Calculations on a shorted capacitor of polar (Pca21) HfO2 (001) between Mo(110) electrodes (8 cation planes thick, bcc Mo strained to fit the film, abrupt single-domain model, polarization counted from cubic fluorite, with 1/2 H added for each outermost cation at its top interface, polarized away from the top interface) with r²SCAN+rVV10 (remark: not checked against measurements) yield an electric field in the film perpendicular to the interfaces (positive in the polarisation direction) of 3.2 MV/cm.

Calculations on an O atom (neighbours Ga at 1.85 Å (which has 4 O), Ga at 1.93 Å (5 O), Ga at 1.96 Å (5 O)) in amorphous In-Ga mixed oxide with a molar In-to-Ga ratio of 1:5 (defect-free, quenched sample 1, 1 eV broadening, energy scale calibrated to ZnO's measured peak) with r²SCAN with a full core hole (remark: not checked against measurements; a learned potential made the glass) yield an oxygen K-edge photoabsorption cross section at peak 1 of 3 of 1.38 Mb, a cross section at the 2nd of 3 maxima in the O K-edge NEXAFS of 0.70 Mb and a photoabsorption cross-section σ at the 3rd of 3 O K-edge peaks of 0.58 Mb.

Calculations on a Mn atom (in C7H9Mn; bonded to 5 C, and to 2 O of the surface) of the adsorbed product of the step O-H* + Mn(EtCp)2 → O-Mn(EtCp)* + EtCpH on α-cristobalite SiO2(101) with 4.9 Q³ silanols/nm² (coverage 0.61 per nm²) with PBEsol ΔSCF on r²SCAN+rVV10 geometries (remark: its lab check passed, but had no case like this; its calibration, in a metal, may not carry over; the product may have lower forms; less sure, as electrons probably drifted into a level that the hole pulls down; about the mean of a spin-split line; less sure for a transition metal in a compound) yield an EB(Mn 2p3/2) (adsorbate-free surface E_vac = 0, calibrated to one experimental line) of 646.04 eV.

Calculations on CH4 on H-terminated 4H-SiC(000-1), all top-layer C dangling bonds capped by H (coverage 1.02 per nm², intact) with r²SCAN+rVV10 yield a net Bader charge of the adsorbate of 0.00 e and a VL shift upon adsorption of -0.02 eV.

With r2SCAN, we obtain for an O atom (bonded to 1 Ga and 2 Zn; 3.43 Å from the defect) at interstitial H (charge +1; as a hydroxyl; nearest metals Zn at 2.4 Å, Zn at 2.5 Å, Ga at 2.6 Å, Zn at 2.7 Å and Ga at 3.4 Å) in amorphous Ga-Zn mixed oxide with a molar Ga-to-Zn ratio of 1:2 (remark: such values missed their lab check; a learned potential made the glass; includes a lasting rearrangement of the glass) a C_Q(¹⁷O) of 5.52 MHz and a quadrupolar asymmetry of 0.24.

With RPBE, we obtain for a Cl adatom on Rh(110) (remark: not checked against measurements) an energy change on adsorbing an isolated atom on the surface (negative if bound) of -3.213 eV.

With CCSD(T)//ωB97X-D3(BJ), we obtain for the reaction GeCl3(NCO)(g) + e⁻ → GeCl2(NCO)(g) + Cl⁻(g) (remark: not checked against measurements) a thermochemical threshold Eth(0 K) of 0.39 eV.

Calculations on a phosphorus dopant on an oxygen site in monoclinic hafnium oxide (threefold O site, charge +1, P relaxed off the site, like an interstitial beside a vacancy, no free-carrier scattering, 1e20 defects/cm³) with r²SCAN + T-matrix and Boltzmann transport (remark: this method missed its lab check on dopants that give free carriers; the defect's scattering is probably a little low; the host's anharmonic force constants fit less well than usual) yield an average inverse relaxation time for phonon-defect scattering at 1.5 THz (force-constant change ΔK only) of 7.5 ns⁻¹, an average inverse relaxation time for phonon-defect scattering at 2 THz (force-constant change ΔK only) of 29 ns⁻¹, an average inverse relaxation time for phonon-defect scattering at 3 THz (force-constant change ΔK only) of 72 ns⁻¹, an average inverse relaxation time for phonon-defect scattering at 4 THz (force-constant change ΔK only) of 86 ns⁻¹, an average inverse relaxation time for phonon-defect scattering at 6 THz (force-constant change ΔK only) of 130 ns⁻¹ and an average inverse relaxation time for phonon-defect scattering at 8 THz (force-constant change ΔK only) of 130 ns⁻¹.

Calculations on ZnSe (F-43m) with a substitutional arsenic concentration of 1.4×10²¹ cm⁻³ (6.25% of the selenium sublattice) (periodic array of neutral dopants, at the undoped r2SCAN lattice, no spin-orbit coupling) with TASK on r²SCAN geometries (remark: not checked against measurements) yield an average energy of the As p-derived valence-band level, referenced to the valence band maximum of -0.56 eV, a bottom of the As p level in the valence band (above the valence band edge) of -0.69 eV, an upper edge of the As p band in the valence band, relative to the VBM of -0.46 eV, a filling fraction of the As p level lying in the VB of 100 % and a share on As of the As p level in the valence band of 29 %.

Calculations on a near-interface V_Si at the polar faces of 4H-SiC under nitrided SiO2 (6.4 Å into the 4H-SiC from interface 2, the C face, (000-1), of 4H-SiC against nitrided SiO2, at a site bonded to 4 C, Fermi level at the VBM of 4H-SiC, against Si) with r2SCAN (remark: one site in one model; not checked against measurements) yield a formation energy of the defect with charge q = -1 of 8.56 eV, a formation energy of the defect with charge q = -2 of 10.52 eV, a formation energy of the defect with charge q = -3 of 12.88 eV and a formation energy of the defect with charge q = -4 of 15.67 eV.

With r2SCAN, we obtain for Mn substituting for Co at the coincidence interface of Si-terminated CoSi2(111) with Ta-terminated WC-type TaN(0001) (one solute atom per 0.86 nm², matched at 7:12 surface cells, rotated by 10.9°, TaN strained by -2.2% and -2.2%) (remark: this method missed its lab check; an idealized interface, with no sites tried inside the TaN; the conductor would break within itself first) a Δ(2γ_int) per solute atom in the Rice-Wang model, solute on the TaN fracture surface (negative = embrittling) of 0.89 eV and a solute effect on work of separation, ΔW_sep per unit area, solute on the TaN cleavage surface of 0.17 J/m^2.

Calculations on Mg on Ga's site next to interstitial Li in zinc-blende GaAs (space group F-43m) (charge 0, C2v symmetry, atom: the defect's Mg, with 4 As and 1 Li as neighbours) with r2SCAN yield an on-site force constant along the stiffest axis (all other atoms fixed) of 8.75 eV/Å², an on-site force constant along the intermediate principal axis (all other atoms fixed) of 8.36 eV/Å² and a smallest eigenvalue of the on-site force-constant matrix with all other atoms held fixed of 6.01 eV/Å².